diamond cubic Si, carbon substitutional neighboring a bismuth substitutional, charge 0, spin 1/2, about C3v symmetry
functional: r2SCAN on HSE06 geometries
total spin population on the Bi atoms: 0.06 electrons
total spin population on the C atoms: 0.30 electrons
total spin population on the Si atoms: 0.64 electrons